First-principles data

At the r2SCAN+rVV10 on rev-vdW-DF2 geometries level, an ordered monolayer of the phosphonic acid C6H7O3P (R-PO(OH)2 → RPO3* + H2, R = phenyl) on pristine Cu(111) (3.64 molecules per square nanometre, with 1 in the computational cell) (remark: not checked against measurements) shows a monolayer formation energy per molecule from the uncoated substrate and the vapor (negative values favorable) of -0.88 eV and a work function of the surface without the monolayer of 4.95 eV.